Computed values

crystal	space group	functional	result
Zn2MnBr6	Ibam	r2SCAN+U+rVV10	field gradient Vzz (Zn) 1.79 ×10²¹ V/m²; field gradient's asymmetry (Zn) 0.56; quadrupole coupling size (Zn) 5.27 MHz; highest NQR line (Zn) 1.50 MHz; field gradient Vzz (Mn) 3.02 ×10²¹ V/m²; field gradient's asymmetry (Mn) 0.58
Cu3SeCl2	Cc	r2SCAN	field gradient Vzz (Se) 11.3 ×10²¹ V/m²; field gradient's asymmetry (Se) 0.33
BaCa3Zn2	P4mm	r2SCAN	field gradient Vzz (Ba) -8.70 ×10²¹ V/m²; field gradient's asymmetry (Ba) 0.00; quadrupole coupling size (Ba) 49.6 MHz; highest NQR line (Ba) 24.8 MHz
As₂HfSc₂	P4/mbm	r2SCAN	field gradient Vzz (Sc) 1.02 ×10²¹ V/m²; field gradient's asymmetry (Sc) 0.16; quadrupole coupling size (Sc) 5.45 MHz; highest NQR line (Sc) 1.16 MHz; field gradient Vzz (Hf) -9.19 ×10²¹ V/m²; field gradient's asymmetry (Hf) 0.00
Ca2MnIr3	R-3m	r2SCAN	field gradient Vzz (Ca) -0.54 ×10²¹ V/m²; field gradient's asymmetry (Ca) 0.11; quadrupole coupling size (Ca) 0.530 MHz; highest NQR line (Ca) 0.113 MHz; field gradient Vzz (Mn) -7.76 ×10²¹ V/m²; field gradient's asymmetry (Mn) 0.14
N₃V₄Zn₃Zr₂	C2/c	r2SCAN	field gradient Vzz (Zr) -1.42 ×10²¹ V/m²; field gradient's asymmetry (Zr) 0.85; quadrupole coupling size (Zr) 6.05 MHz; highest NQR line (Zr) 1.64 MHz
FrH₃K₂	P3̄m1	r2SCAN+rVV10	field gradient Vzz (Fr) -26.9 ×10²¹ V/m²; field gradient's asymmetry (Fr) 0.00; field gradient Vzz (K) 0.91 ×10²¹ V/m²; field gradient's asymmetry (K) 0.00; quadrupole coupling size (K) 1.32 MHz; highest NQR line (K) 0.661 MHz
C₂₁H₁₆Cl₂O	P1̄	r2SCAN+rVV10	field gradient Vzz (O) -17.1 ×10²¹ V/m²; field gradient's asymmetry (O) 0.06; quadrupole coupling size (O) 10.6 MHz; highest NQR line (O) 3.16 MHz
Na₃Se₆U₂Y	C2/m	r2SCAN+rVV10	field gradient Vzz (Y) 0.56 ×10²¹ V/m²; field gradient's asymmetry (Y) 0.27
CeIr₂Si₂	I4/mmm	r2SCAN	field gradient Vzz (Si) 1.21 ×10²¹ V/m²; field gradient's asymmetry (Si) 0.01
AlCaFGe	P4/nmm	r2SCAN	field gradient Vzz (F) -0.163 ×10²¹ V/m²; field gradient's asymmetry (F) 0.00
CaGaPRu₂	I4mm	r2SCAN	field gradient Vzz (Ca) -3.55 ×10²¹ V/m²; field gradient's asymmetry (Ca) 0.00; quadrupole coupling size (Ca) 3.50 MHz; highest NQR line (Ca) 0.749 MHz; field gradient Vzz (Ru) 8.88 ×10²¹ V/m²; field gradient's asymmetry (Ru) 0.22